DFT results

* NiBi2O6 in P42/mnm, (001) surface, 9.8 Å film: DFT-PBEsol magnetic moment 0.04 Bohr magnetons per atom
* Al3GaTe10 in P1: r2SCAN+D3(BJ) mean atomic volume 32.4 Å^3/atom
* CuF6NiTl2 in P4/mmm, no. 123, Tl-site Pb, 1-in-6 replacement: DFT-r2SCAN (remark: not the ground state) DOS within ~0.4 eV of E_F 0.079 states/eV per atom, spin polarization ratio near the Fermi energy -99.36 %, M_tot per cell 8 μB, maximum atom-resolved spin moment 1.762 μB
* ordered MgZr0.75Ti0.25O3 in P-1, no. 2: rigid-ion Morse (force field) incompressibility 177 GPa
* Sn5Ge3Si4 in P3m1: DFT-r2SCAN a-axis length 4.203 Å, c 20.97 Å
* LaN4Ta2 in Cmcm, no. 63, neutral N vacancy defect (next to 2 Ta), 42-atom supercell: DFT-r2SCAN DOS within ~0.4 eV of E_F 0.215 states/eV per atom
* AsCoMg(110) surface in Pnma, no. 62, 10.1 Å thick film: DFT-r2SCAN (remark: doubtful) theoretical VBM–CBM gap 0.00 eV
* ordered Zr0.5Ti0.5SeTe in P2/m, no. 10, freestanding sheet, layer count 3: rVV10 energy of cleavage 0.45 J m⁻²